1. Fe1 Pd1 Pt2 (space group P4/mmm): EAM (force field) (remark: not the ground state) bulk modulus K 260 GPa
2. NaCuI2 (space group P4/mmm): PET-MAD-S 1.6 (machine-learned potential) bulk modulus K 31 GPa